When Hf₂ZrTiS₄Se₄ (space group #1) is calculated with r²SCAN+D3(BJ), the avg. distance from Ti to its 6 NNs is 2.520 Å.
We ran r²SCAN+D3(BJ) on Ti3S3Se2Te (space group Cm) and found that its avg. distance from Ti to its 6 NNs is 2.519 Å.
We ran r²SCAN+D3(BJ) on ZrTi₃P₂Se₄ (space group #6) and found that its avg. distance from Ti to its 6 NNs is 2.528 Å and its avg. distance from Zr to its 6 NNs is 2.618 Å.